Simulation summary

Crystal  Symmetry  System  Method  Result
Ca<sub>4</sub>Al<sub>2</sub>Si<sub>2</sub>O<sub>11</sub>  No. 167  -  r2SCAN+rVV10  density 3.65 g/cm³; energy above competing phases 26 meV/atom; cohesive energy 6.37 eV/atom
Ti<sub>6</sub>ON<sub>2</sub>  No. 136  (101) face  DFT-r2SCAN  surface energy 2.53 J/m2
Er2FeGe4  Amm2  -  r2SCAN, with independent particles  film's extinction coefficient k at 365 nm 2.73; film's refractive index n at 365 nm 2.82
Be(OH)2  P212121  (101) surface  DFT-r2SCAN  surface energy 0.62 J/m2